{"compound": "RhCeTe", "space_group": "F-43m", "method": "r2SCAN", "nearest neighbours (Ce–Rh) [Å]": 2.89, "nearest neighbours (Rh–Te) [Å]": 2.89}
{"compound": "HfCr3GaSe8", "space_group": "R3m", "method": "r2SCAN", "nearest neighbours (Ga–Se) [Å]": 2.44, "nearest neighbours (Cr–Se) [Å]": 2.48, "nearest neighbours (Hf–Se) [Å]": 2.54}
{"compound": "Zn2HfGe2", "space_group": "Cmcm", "method": "r2SCAN", "mean Bader charge (Hf) [e]": 1.52, "mean Bader charge (Zn) [e]": 0.03, "mean Bader charge (Ge) [e]": -0.79}
{"compound": "ZnPdCoHf", "space_group": "F-43m", "method": "r2SCAN", "interband ε2 (3 eV)": 9.7, "interband ε2 (5 eV)": 10}
{"compound": "La4N2Se3", "space_group": "C2/c", "method": "r2SCAN+rVV10", "mean Bader basin volume (La) [Å³]": 21.9, "mean Bader basin volume (N) [Å³]": 17.1, "mean Bader basin volume (Se) [Å³]": 34.9}
{"compound": "Fe2Cu2Ge4O13", "space_group": "P21/m", "method": "r2SCAN+U", "elastic constant (C46) [GPa]": 1.6}
{"compound": "In3Rh4Y2", "space_group": "Cmce", "method": "r2SCAN", "calculated band gap [eV]": 0.0}
{"compound": "Bi2Ti6N", "space_group": "P-3m1", "method": "r2SCAN", "absorption of a small sphere in water (400 to 700 nm) [μm²/μm³]": 16, "absorption of a small sphere in water (700 to 1350 nm) [μm²/μm³]": 5.3}